DFT results

Q: What does DFT (r2SCAN) give for the (010) surface plane of Au6Cu5 (space group Immm)?
A: The surface formation energy is 1.10 J m-2.

Task: estimate the r2SCAN+rVV10 result for the (001) surface of Ti2MoPb (space group P4/mmm).
Answer: surface formation energy 1.42 J m-2

Q: What does DFT (r2SCAN) give for the (10-11) surface plane of IrMn3Ta2 (space group R-3m)?
A: The surface formation energy is 2.47 J m-2.

Q: What does DFT (r2SCAN) give for the (100) surface of ScNbNi2Sn2 (space group I-42d) (no spin)?
A: The surface formation energy is 1.94 J m-2.

Q: What does r2SCAN+rVV10 give for the (201) surface plane of Sn2La5Ge (space group Pbam)?
A: The surface formation energy is 0.93 J m-2.

Q: What does r2SCAN+rVV10 give for the (103) surface plane of WThSi2 (space group Pnma)?
A: The surface formation energy is 2.00 J m-2.

Task: estimate the r2SCAN+rVV10 result for the (22-1) surface plane of Bi5InHg2 (space group Cm).
Answer: surface formation energy 0.46 J m-2

Q: What does DFT (r2SCAN) give for the (110) surface plane of Ti8PbCa7O24 (space group I-4m2)?
A: The surface formation energy is 1.13 J m-2.

Task: estimate the DFT (r2SCAN) result for the (102) surface plane of orthorhombic Zn2BaAs2.
Answer: surface formation energy 0.69 J m-2

Task: estimate the DFT (r2SCAN) result for the (20-3) surface plane of Sc3TeS (space group P2_1/m).
Answer: surface formation energy 0.90 J m-2

Q: What does DFT (r2SCAN) give for the (111) surface plane of GaHo (space group Pm-3m)?
A: The surface formation energy is 1.22 J m-2.

Q: What does DFT (r2SCAN) give for the (21-2) surface of LiTa3O8 (space group P21/c)?
A: The surface formation energy is 1.15 J m-2.

Task: estimate the DFT (r2SCAN) result for the (100) surface of PrNi2Bi2 (space group P4/nmm) (no spin).
Answer: surface formation energy 0.71 J m-2

Task: estimate the DFT (r2SCAN) result for the (110) surface plane of Sn7SbO16 (space group Immm).
Answer: surface formation energy 1.32 J m-2

Q: What does RPBE give for the (11-22) surface plane of BiPd2Te (space group P-6m2)?
A: The surface formation energy is 0.38 J m-2.

Q: What does r2SCAN+rVV10 give for the (100) surface plane of o'-P2O5 (space group Pnma)?
A: The surface formation energy is 0.38 J m-2.